Simulation summary

## gas-phase dissociative ionization e⁻ + NbCl5(NHMe2) → NbCl4(NHMe2) + Cl⁺ + 2 e⁻
B2GP-PLYP-D3(BJ)//ωB97X-D3(BJ) results
remark: not checked against measurements
0 K thermochemical limit for the reaction: 15.91 eV

## gas-phase dissociative ionization e⁻ + MnCp(CO)(NCMe) → MnCp(CO) + MeCN⁺ + 2 e⁻, NCMe: acetonitrile
r²SCAN-D4//ωB97X-D3(BJ) results
remark: not checked against measurements; a ground state's spin is unsure
0 K thermochemical limit for the reaction: 12.69 eV

## reaction CoCl2(thf)(g) + e⁻ → CoCl2⁻(g) + THF(g), thf: tetrahydrofuran
r²SCAN-D4//ωB97X-D3(BJ) results
remark: not checked against measurements
0 K thermochemical limit for the reaction: -1.54 eV

## gas-phase ion-pair formation e⁻ + AsH2(SMe) → AsH2⁻ + SMe⁺ (rearranged) + e⁻
CCSD(T)//ωB97X-D3(BJ) results
remark: not checked against measurements
0 K thermochemical limit for the reaction: 9.07 eV